Computed values

1. substrate-free ZrO2 film 8 cation layers thick, cut parallel to the (100) plane of the tetragonal P42/nmc crystal, indexed on a 3.6 × 3.6 × 5.2 Å cell, with 1 × (3 O replaced by 2 N) on each face per 37 Å² cell: r2SCAN+rVV10 (remark: not checked against measurements; it may have no barrier to the lower form; only metastable) mean bond length of N bound to 4 cations (inside the film) 2.16 Å, mean Bader charge of N bound to 4 cations (inside the film) -1.68 e
2. freestanding Hf0.5Zr0.5O2 membrane with (011) faces and 8 cation layers, derived from the polar oIII polymorph (Pca2_1), polar axis c, Hf and Zr in alternate planes, with 1 × (3 O replaced by 2 N) on each face per 37 Å² cell: r2SCAN+rVV10 (remark: not checked against measurements) mean bond length of N bound to 4 cations (inside the film) 2.14 Å, mean Bader charge of N bound to 4 cations (inside the film) -1.68 e